DFT results

r²SCAN predicts that wurtzite-structure AlN with 8.33% of its cation sites occupied by Sc (single-domain (0001) epitaxial film, -2% biaxial strain, alloy modeled by one Al44Sc4N48 SQS) (remark: not checked against measurements) has a piezoelectric tensor element e33 of 1.26 C/m2, a piezoelectric tensor element e31 of -0.72 C/m2, a piezoelectric tensor element e15 of -0.43 C/m2 and a clamped-film piezoelectric coefficient e31,f of -1.11 C/m2. HSE predicts that polar orthorhombic (Pca21) ZrO2 with Y on 3.12% of the cation sites and Ta on 3.12% of the cation sites (stress-free, one quasi-random Zr30YTaO64 cell, single domain, axis 1 the long one and 3 along the polarization as counted from fluorite) (remark: not checked against measurements) has a piezoelectric tensor element e33 of -1.44 C/m2, a piezoelectric tensor element e31 of -2.14 C/m2, a piezoelectric tensor element e32 of -1.80 C/m2, a piezoelectric tensor element e15 of -0.34 C/m2 and a piezoelectric tensor element e24 of 0.66 C/m2. r²SCAN+rVV10 gives polar orthorhombic (Pca21) HfO2 with In on 6.25% of the cation sites and compensating vacancies on 1.56% of the O sites ((001) film at -2% biaxial strain, one quasi-random Hf30In2O63 cell, single domain, axis 1 the long one and 3 along the polarization as counted from fluorite) (remark: not checked against measurements) a piezoelectric tensor element e33 of -0.66 C/m2, a piezoelectric tensor element e31 of -0.78 C/m2, a piezoelectric tensor element e32 of -1.27 C/m2, a piezoelectric tensor element e15 of 0.03 C/m2 and a piezoelectric tensor element e24 of 0.73 C/m2. r²SCAN predicts that wurtzite AlN:Si with 18.8% cation-site substitution and 6.25% of cation sites vacant for charge compensation (zero pressure, one Al36Si9N48 SQS, single-domain state) (remark: not checked against measurements) has a piezoelectric tensor element e33 of 1.46 C/m2, a piezoelectric tensor element e31 of -0.57 C/m2, a piezoelectric tensor element e15 of -0.28 C/m2 and a clamped-film piezoelectric coefficient e31,f of -0.98 C/m2. GGA-PBEsol gives GaN in the B4 (wurtzite) structure (stress-free, single domain) (remark: not checked against measurements) a piezoelectric tensor element e33 of 0.75 C/m2, a piezoelectric tensor element e31 of -0.43 C/m2, a piezoelectric tensor element e15 of -0.29 C/m2 and a clamped-film piezoelectric coefficient e31,f of -0.61 C/m2. r²SCAN+rVV10 gives wurtzite GaN with B on 16.7% of the cation sites ((0001) film at +3% biaxial strain, one quasi-random Ga40B8N48 cell, single domain) (remark: not checked against measurements) a piezoelectric tensor element e33 of 1.10 C/m2, a piezoelectric tensor element e31 of -0.04 C/m2, a piezoelectric tensor element e15 of -0.02 C/m2 and a clamped-film piezoelectric coefficient e31,f of -0.31 C/m2. GGA-PBEsol predicts that wurtzite Al0.75Sc0.25N co-doped with Be on 2.08% of cation sites and O on 2.08% of anion sites (zero pressure, one Al35Sc12BeN47O SQS, single-domain state) (remark: not checked against measurements) has a piezoelectric tensor element e33 of 2.39 C/m2, a piezoelectric tensor element e31 of -0.72 C/m2, a piezoelectric tensor element e15 of -0.26 C/m2 and a clamped-film piezoelectric coefficient e31,f of -2.10 C/m2. HSE predicts that wurtzite GaN alloyed with Ca and Ti at 8.33% and 8.33% of the cation sites, respectively (zero pressure, one Ga40Ca4Ti4N48 SQS, single-domain state) (remark: not checked against measurements) has a piezoelectric tensor element e33 of 1.16 C/m2, a piezoelectric tensor element e31 of -0.29 C/m2, a piezoelectric tensor element e15 of -0.27 C/m2 and a clamped-film piezoelectric coefficient e31,f of -0.69 C/m2. r²SCAN+rVV10 gives Ti-doped polar orthorhombic Hf0.5Zr0.5O2 (Pca2₁) with Ti on 9.38% of cation sites (zero external stress, one Zr15Hf14Ti3O64 SQS supercell, one domain, index 1 for the long axis and 3 for the polar axis, pointing along P relative to fluorite) (remark: not checked against measurements) a piezoelectric tensor element e33 of -2.42 C/m2, a piezoelectric tensor element e31 of -3.63 C/m2, a piezoelectric tensor element e32 of -2.66 C/m2, a piezoelectric tensor element e15 of -0.53 C/m2 and a piezoelectric tensor element e24 of 0.58 C/m2. r²SCAN gives wurtzite Al0.75Sc0.25N with Mg on 2.08% of the cation sites and Hf on 2.08% of the cation sites (stress-free, one quasi-random Al34Sc12HfMgN48 cell, single domain) (remark: not checked against measurements) a piezoelectric tensor element e33 of 2.19 C/m2, a piezoelectric tensor element e31 of -0.68 C/m2, a piezoelectric tensor element e15 of -0.26 C/m2 and a clamped-film piezoelectric coefficient e31,f of -1.82 C/m2. GGA-PBEsol gives polar orthorhombic (Pca21) HfO2 with Yb on 12.5% of the cation sites and compensating vacancies on 3.12% of the O sites (stress-free, one quasi-random Hf28Yb4O62 cell, single domain, axis 1 the long one and 3 along the polarization as counted from fluorite) (remark: not checked against measurements) a piezoelectric tensor element e33 of -0.58 C/m2, a piezoelectric tensor element e31 of 0.10 C/m2, a piezoelectric tensor element e32 of -0.97 C/m2, a piezoelectric tensor element e15 of 0.26 C/m2 and a piezoelectric tensor element e24 of 0.70 C/m2. GGA-PBEsol predicts that wurtzite AlN with Zn on 16.7% of the cation sites and Ti on 16.7% of the cation sites ((0001) film at -3% biaxial strain, one quasi-random Al32Zn8Ti8N48 cell, single domain) (remark: not checked against measurements) has a piezoelectric tensor element e33 of 0.92 C/m2, a piezoelectric tensor element e31 of -0.73 C/m2, a piezoelectric tensor element e15 of -0.46 C/m2 and a clamped-film piezoelectric coefficient e31,f of -1.07 C/m2. DFT-LDA gives wurtzite GaN with Mg on 16.7% of the cation sites and Nb on 8.33% of the cation sites (stress-free, one quasi-random Ga36Mg8Nb4N48 cell, single domain) (remark: not checked against measurements) a piezoelectric tensor element e33 of 1.15 C/m2, a piezoelectric tensor element e31 of -0.44 C/m2, a piezoelectric tensor element e15 of -0.29 C/m2 and a clamped-film piezoelectric coefficient e31,f of -0.83 C/m2. HSE predicts that wurtzite-structure GaN with 8.33% of its cation sites occupied by La (zero pressure, one Ga44La4N48 SQS, single-domain state) (remark: not checked against measurements) has a piezoelectric tensor element e33 of 0.90 C/m2, a piezoelectric tensor element e31 of -0.46 C/m2, a piezoelectric tensor element e15 of -0.35 C/m2 and a clamped-film piezoelectric coefficient e31,f of -0.73 C/m2. GGA-PBEsol gives wurtzite-structure GaN with 33.3% of its cation sites occupied by Sc (single-domain (0001) epitaxial film, +3% biaxial strain, alloy modeled by one Ga32Sc16N48 SQS) (remark: not checked against measurements) a piezoelectric tensor element e33 of 2.86 C/m2, a piezoelectric tensor element e31 of -0.39 C/m2, a piezoelectric tensor element e15 of -0.10 C/m2 and a clamped-film piezoelectric coefficient e31,f of -2.35 C/m2. GGA-PBEsol predicts that wurtzite GaN with Mg on 18.8% of the cation sites and compensating vacancies on 6.25% of the N sites (stress-free, one quasi-random Ga39Mg9N45 cell, single domain) (remark: not checked against measurements) has a piezoelectric tensor element e33 of 0.92 C/m2, a piezoelectric tensor element e31 of -0.42 C/m2, a piezoelectric tensor element e15 of -0.31 C/m2 and a clamped-film piezoelectric coefficient e31,f of -0.68 C/m2. DFT-LDA predicts that Ti-doped polar orthorhombic HfO2 (Pca2₁) with Ti on 6.25% of cation sites (Hf30Ti2O64 SQS (one configuration), (111) film, in-plane strain +3% biaxial, single domain, long axis labelled 1, polarization axis labelled 3 with its sense taken from the fluorite parent) (remark: not checked against measurements; linear only in small strains) has a piezoelectric tensor element e33 of -2.13 C/m2, a piezoelectric tensor element e31 of -3.75 C/m2, a piezoelectric tensor element e32 of -2.51 C/m2, a piezoelectric tensor element e15 of -0.80 C/m2 and a piezoelectric tensor element e24 of 0.71 C/m2. HSE predicts that wurtzite GaN with Er on 16.7% of the cation sites (stress-free, one quasi-random Ga40Er8N48 cell, single domain) (remark: not checked against measurements) has a piezoelectric tensor element e33 of 1.27 C/m2, a piezoelectric tensor element e31 of -0.52 C/m2, a piezoelectric tensor element e15 of -0.30 C/m2 and a clamped-film piezoelectric coefficient e31,f of -1.02 C/m2. DFT-LDA predicts that wurtzite AlN with Mg on 8.33% of the cation sites and O on 8.33% of the anion sites (stress-free, one quasi-random Al44Mg4N44O4 cell, single domain) (remark: not checked against measurements) has a piezoelectric tensor element e33 of 1.74 C/m2, a piezoelectric tensor element e31 of -0.69 C/m2, a piezoelectric tensor element e15 of -0.37 C/m2 and a clamped-film piezoelectric coefficient e31,f of -1.28 C/m2. DFT-LDA gives wurtzite-structure Al0.83Sc0.17N with 12.5% of its cation sites occupied by Y (zero pressure, one Al34Sc8Y6N48 SQS, single-domain state) (remark: not checked against measurements) a piezoelectric tensor element e33 of 2.52 C/m2, a piezoelectric tensor element e31 of -0.80 C/m2, a piezoelectric tensor element e15 of -0.33 C/m2 and a clamped-film piezoelectric coefficient e31,f of -2.36 C/m2. GGA-PBEsol predicts that wurtzite GaN alloyed with Mg and Zr at 16.7% and 16.7% of the cation sites, respectively (single-domain (0001) epitaxial film, 0% biaxial strain, alloy modeled by one Ga32Mg8Zr8N48 SQS) (remark: not checked against measurements) has a piezoelectric tensor element e33 of 1.79 C/m2, a piezoelectric tensor element e31 of -0.51 C/m2, a piezoelectric tensor element e15 of -0.29 C/m2 and a clamped-film piezoelectric coefficient e31,f of -1.35 C/m2. DFT-LDA predicts that wurtzite-structure GaN with 33.3% of its cation sites occupied by In (zero pressure, one Ga32In16N48 SQS, single-domain state) (remark: not checked against measurements) has a piezoelectric tensor element e33 of 0.98 C/m2, a piezoelectric tensor element e31 of -0.53 C/m2, a piezoelectric tensor element e15 of -0.37 C/m2 and a clamped-film piezoelectric coefficient e31,f of -0.83 C/m2. DFT-LDA gives wurtzite Al0.75Sc0.25N with Ga on 16.7% of the cation sites ((0001) film at -2% biaxial strain, one quasi-random Al28Sc12Ga8N48 cell, single domain) (remark: not checked against measurements) a piezoelectric tensor element e33 of 1.58 C/m2, a piezoelectric tensor element e31 of -0.78 C/m2, a piezoelectric tensor element e15 of -0.45 C/m2 and a clamped-film piezoelectric coefficient e31,f of -1.50 C/m2. HSE predicts that wurtzite AlN alloyed with Sr and Ti at 4.17% and 4.17% of the cation sites, respectively (zero pressure, one Al44Sr2Ti2N48 SQS, single-domain state) (remark: not checked against measurements) has a piezoelectric tensor element e33 of 1.64 C/m2, a piezoelectric tensor element e31 of -0.52 C/m2, a piezoelectric tensor element e15 of -0.34 C/m2 and a clamped-film piezoelectric coefficient e31,f of -1.09 C/m2. r²SCAN+rVV10 predicts that Hf0.5Zr0.5O2 in the polar orthorhombic Pca2_1 phase (Hf16Zr16O64 SQS (one configuration), (101) film, in-plane strain +2% biaxial, single domain, long axis labelled 1, polarization axis labelled 3 with its sense taken from the fluorite parent) (remark: not checked against measurements) has a piezoelectric tensor element e33 of -1.57 C/m2, a piezoelectric tensor element e31 of -2.36 C/m2, a piezoelectric tensor element e32 of -1.69 C/m2, a piezoelectric tensor element e15 of -0.32 C/m2 and a piezoelectric tensor element e24 of 0.73 C/m2. GGA-PBEsol predicts that ZrO2 in the polar orthorhombic Pca2_1 phase (single-domain (001) epitaxial film at +3% in-plane biaxial strain, 1 ∥ long axis, 3 ∥ polarization defined relative to the fluorite phase) (remark: not checked against measurements) has a piezoelectric tensor element e33 of -2.50 C/m2, a piezoelectric tensor element e31 of -3.73 C/m2, a piezoelectric tensor element e32 of -2.42 C/m2, a piezoelectric tensor element e15 of -0.76 C/m2 and a piezoelectric tensor element e24 of 0.48 C/m2. GGA-PBEsol predicts that wurtzite-structure GaN with 16.7% of its cation sites occupied by In (single-domain (0001) epitaxial film, +2% biaxial strain, alloy modeled by one Ga40In8N48 SQS) (remark: not checked against measurements) has a piezoelectric tensor element e33 of 1.09 C/m2, a piezoelectric tensor element e31 of -0.27 C/m2, a piezoelectric tensor element e15 of -0.21 C/m2 and a clamped-film piezoelectric coefficient e31,f of -0.58 C/m2. DFT-LDA predicts that Pca2_1 ZrO2:Si with 6.25% Si on the cation sublattice and 1.56% uncompensated O vacancies on the O sublattice (zero external stress, one Zr30Si2O63 SQS supercell, one domain, index 1 for the long axis and 3 for the polar axis, pointing along P relative to fluorite) (remark: not checked against measurements) has a piezoelectric tensor element e33 of -1.64 C/m2, a piezoelectric tensor element e31 of -0.91 C/m2, a piezoelectric tensor element e32 of -1.24 C/m2, a piezoelectric tensor element e15 of -0.09 C/m2 and a piezoelectric tensor element e24 of 0.95 C/m2. r²SCAN+rVV10 gives polar Pca2₁ HfO2 with cation-site fractions of 3.12% La and 3.12% Ta (zero external stress, one Hf30LaTaO64 SQS supercell, one domain, index 1 for the long axis and 3 for the polar axis, pointing along P relative to fluorite) (remark: not checked against measurements) a piezoelectric tensor element e33 of -1.51 C/m2, a piezoelectric tensor element e31 of -1.77 C/m2, a piezoelectric tensor element e32 of -1.47 C/m2, a piezoelectric tensor element e15 of -0.25 C/m2 and a piezoelectric tensor element e24 of 0.67 C/m2. GGA-PBEsol predicts that charge-compensated Gd/Si co-doped polar orthorhombic HfO2 (Pca2_1) with Gd on 6.25% and Si on 3.12% of cation sites and vacancies on 1.56% of O sites (zero external stress, one Hf29Gd2SiO63 SQS supercell, one domain, index 1 for the long axis and 3 for the polar axis, pointing along P relative to fluorite) (remark: not checked against measurements) has a piezoelectric tensor element e33 of -0.80 C/m2, a piezoelectric tensor element e31 of -0.82 C/m2, a piezoelectric tensor element e32 of -0.94 C/m2, a piezoelectric tensor element e15 of 0.03 C/m2 and a piezoelectric tensor element e24 of 0.72 C/m2. DFT-LDA gives wurtzite AlN alloyed with Ga and La at 4.17% and 4.17% of the cation sites, respectively (zero pressure, one Al44Ga2La2N48 SQS, single-domain state) (remark: not checked against measurements) a piezoelectric tensor element e33 of 1.64 C/m2, a piezoelectric tensor element e31 of -0.64 C/m2, a piezoelectric tensor element e15 of -0.47 C/m2 and a clamped-film piezoelectric coefficient e31,f of -1.17 C/m2. HSE predicts that wurtzite-structure Al0.75Sc0.25N with 16.7% of its cation sites occupied by In (zero pressure, one Al28Sc12In8N48 SQS, single-domain state) (remark: not checked against measurements) has a piezoelectric tensor element e33 of 1.92 C/m2, a piezoelectric tensor element e31 of -0.65 C/m2, a piezoelectric tensor element e15 of -0.30 C/m2 and a clamped-film piezoelectric coefficient e31,f of -1.61 C/m2.